{"compound": "tetragonal TaRuN (tantalum ruthenium nitride)", "space_group": "P4/nmm", "system": "(100) surface plane, 6.0 Å slab", "method": "r2SCAN", "theoretical band-gap energy [eV]": 0.00}
{"compound": "trigonal InGa3Se3S", "space_group": "P3m1", "system": "I_Se center (site 1 of 3), 1 out of 12", "method": "PBE+D3(BJ)", "unit cell dimension a [Å]": 3.828, "lattice parameter c [Å]": 16.08, "mean distance between the dopant and its 3 nearest neighbours [Å]": 2.783, "ΔV_atom/V_atom [%]": 1.529}